Computed values

* SiCl* + H* -> HCl* + Si* step on the Mo(110) slab: RPBE//rev-vdW-DF2 (remark: not checked against measurements) ΔE of reaction with adsorbates at infinite separation 1.78 eV
* dimer-reconstructed Si(100)-(2×1) surface with each dimer atom capped by one H, etch step (*Si)2(*SiH)SiF + F2(g) → (*Si)2SiF2 + *SiHF (F2 breaking the Si-Si dimer bond), surface area of 1.18 nm² per cell: ωB97M-V//r²SCAN+rVV10 (remark: not checked against measurements) ΔE from the separated reactants to the product -8.33 eV, best-site reaction energy, ΔEr, with the separated reactants as the zero of energy -8.40 eV
* hydroxylated m-HfO2(-111), OH_t = 2.3 nm⁻² and OH_br = 2.3 nm⁻² (t = terminal, br = bridging), reaction O-H* + HfBr4 → O-HfBr3* + HBr (first ligand exchange), A = 1.31 nm² per surface cell: r²SCAN+rVV10 (remark: not checked against measurements; other bonds change too) energy of the separated products relative to the separated reactants -1.89 eV, ΔE_rxn from the separated reactants to the adsorbed products, prior to desorption -2.58 eV, desorption energy of the gaseous product 0.69 eV
* ring opening of adsorbed cyclo[CH(O)CHCHCHCHCH] to CHCHCHCHCHCHO* on Rh(111): RPBE//rev-vdW-DF2 (remark: not checked against measurements) ΔE of reaction with adsorbates at infinite separation 0.05 eV
* reaction Ir(CH2CHCHCH2)(Cp)* → Ir(Cp)* + CH2CHCHCH2* on Ir(111): r²SCAN+rVV10//rev-vdW-DF2 (remark: this method puts whole depositions too far uphill) ΔE of reaction with adsorbates at infinite separation -3.39 eV
* hydrogenated amorphous silicon nitride (SiN:H) with 20% H (modelled as Si44N62H26), reaction Si-N + CH3OH → Si-OCH3 + H-N of one molecule with one Si-N bond, at one 1.79 Å bond picked for a low transition state, with the attacked Si bonded to 1 H and 3 N, and the leaving N to 1 H and 2 Si at angles of 119° and 126° to the bond: r²SCAN+rVV10 (remark: this method missed its lab check on reaction energies; the glass is a bond-switching model; includes a lasting rearrangement of the glass) reaction energy relative to the gas-phase molecule and the pristine glass (negative = exothermic) -0.91 eV
* OH-terminated amorphous InGaZnO4 (6.9 OH/nm²), reaction O-TaCl4* + H2O → O-TaCl3(OH)* + HCl (co-reactant's ligand exchange; following O-H* + TaCl5 → O-TaCl4* + HCl; the grafted Ta is bonded to one O and one OH of the surface), A = 1.16 nm² per surface cell: HSE06-D3(BJ)//r²SCAN+rVV10 (remark: not checked against measurements; one patch of a glass that a learned potential made) energy of the separated products relative to the separated reactants 0.19 eV, ΔE_rxn from the separated reactants to the adsorbed products, prior to desorption -0.26 eV, desorption energy of the gaseous product 0.45 eV
* reaction of adsorbed MoO2NCl with adsorbed H to produce adsorbed MoO2N and HCl on the Mo/N-terminated (001) surface of β-Mo2N: optB88-vdW//rev-vdW-DF2 (remark: this method puts whole depositions too far uphill) ΔE of reaction with adsorbates at infinite separation 1.77 eV
* reaction Al(CH3)(Cp)* → Al(Cp)* + CH3* on Al-terminated RuAl(100): rev-vdW-DF2 (remark: this method puts whole depositions too far uphill) ΔE of reaction with adsorbates at infinite separation 0.49 eV
* the reaction Al(EtCp)* → Al* + (EtCp)* on Al/Ni-terminated NiAl(110): r²SCAN+rVV10//rev-vdW-DF2 (remark: this method puts whole depositions too far uphill) ΔE of reaction with adsorbates at infinite separation 1.43 eV
* the reaction CH3NH2* → CH3NH* + H* on Ru(0001): rev-vdW-DF2 (remark: not checked against measurements) ΔE of reaction with adsorbates at infinite separation -0.19 eV
* clean W(110), reaction Mo(PhEt)2 → C16H19Mo* + H* (by C-H scission; Mo(PhEt)2 = bis(ethylbenzene)molybdenum) at a full inhibitor layer of acetic acid (bound by AcOH → C2H3O2* + ½ H2; 7.4 per nm²), less one molecule per cell,, A = 1.48 nm² per cell: optB88-vdW//r²SCAN+rVV10 (remark: not checked against measurements) final-state energy with products adsorbed, relative to reactants at infinite separation 1.04 eV
* methylated amorphous SiO2 (a model of SiOCH), with 2.8 Si-CH3 and 1.4 OH per nm², reaction [C2H3O2]* + Ru(dmpd)2 → dmpd* + [C2H3O2]Ru(dmpd) (Ru(dmpd)2 = bis(2,4-dimethylpentadienyl)ruthenium) at a full inhibitor layer of acetic acid (bound by AcOH + OH* → C2H3O2* + H2O; 0.7 per nm²), 1.45 nm² cell: ωB97M-V//r²SCAN+rVV10 (remark: not checked against measurements; one patch of a glass that a learned potential made; the by-product is still bonded; the slab may have a lower form) ΔE (separated reactants → intermediate with by-product still attached) 1.18 eV
* loss of hydrogen to the surface, cyclo[CH(SiH)CHCHCHCH]* → cyclo[CH(Si)CHCHCHCH]* + H*, on Si-terminated C54-TiSi2(111): rev-vdW-DF2 (remark: not checked against measurements) ΔE of reaction with adsorbates at infinite separation -0.02 eV
* the reaction CH2CO* + O* → CHCO* + OH* on Pt(111): r²SCAN+rVV10//rev-vdW-DF2 (remark: not checked against measurements) ΔE of reaction with adsorbates at infinite separation -0.03 eV
* *CH3 → *CH2 + *H on Al3Ta(110) (Al-terminated): rev-vdW-DF2 (remark: not checked against measurements) ΔE of reaction with adsorbates at infinite separation 0.58 eV